Simulation summary

## AlCo8 (001) (I4/mmm, tetragonal), 7.0 Å slab
PBEsol+DMFT results
largest persistent d-electron local moment in the paramagnet: 1.424 Bohr magnetons
instantaneous d-shell moment (maximum over sites): 1.803 Bohr magnetons
quasi-particle mass in units of the bare band mass: 3.744